First-principles data

## LiNbO3-type O3TiZn, -3% uniaxial strain parallel to [0001]
TPSSh results
theoretical minimum direct band gap: 4.010 eV
measured: unstrained O3TiZn (R-3): band gap = 3.1 eV

## w-AlN, +1.5% [1-100]/[11-20] shear strain
DFT-PBEsol results
ΔE vs. the undeformed cell: 0.891 meV atom⁻¹
shear stress τ: 1.820 GPa

## InO4V-III, -1.5% (100) biaxial strain
DFT-PBEsol results
lowest Γ-point phonon frequency excluding acoustic modes (imaginary reported as negative): 100.1 cm⁻¹
⟨ε_∞⟩: 4.204
static refractive index n(0) averaged over directions: 2.050

## B2W2Zr (space group I4/mmm)
SevenNet-0 (machine-learned potential) results
cell volume per atom: 13.5 Å3/atom

## ZnCu3O4 (space group Pm-3m)
r2SCAN+D3(BJ) results
cell volume per atom: 9.2 Å3/atom

## Bi2MgNa2Sr (space group P-4m2)
DFT-HSE06 results
theoretical band-gap energy: 0.52 eV

## H4In3S4Tl (space group P1)
HSE06+D3(BJ) results
heat of formation: -0.37 eV/atom

## FeNi3 (space group I4/mmm), same cell size and shape as FePd3
DFT-r2SCAN results
lowest Γ-point phonon frequency excluding acoustic modes (imaginary reported as negative): -214.4 cm⁻¹